Calculated properties

vdW-DF2 gives ZnSiO3 (Imm2) (started as Cm) (remark: doubtful: it includes the strain energy of another functional's geometry) a relative energy E_rel (reference: Imm2 structure) of -0.040 meV/atom.
MS2 gives wurtzite SiGe (remark: doubtful: it includes the strain energy of another functional's geometry) a relative energy E_rel (reference: Imm2 structure) of 27.65 meV/atom.
LDA gives 6H-SiC (P63mc) (P63mc configuration 1 prior to optimization) a relative energy E_rel (reference: Imm2 structure) of -663.4 meV/atom.
LDA gives SnSi2 (P6/mmm) (remark: doubtful: it includes the strain energy of another functional's geometry) a relative energy E_rel (reference: Imm2 structure) of 261.4 meV/atom.
PBE predicts that BaCaZr2O6 (Cmmm) has a relative energy E_rel (reference: Imm2 structure) of 32.68 meV/atom.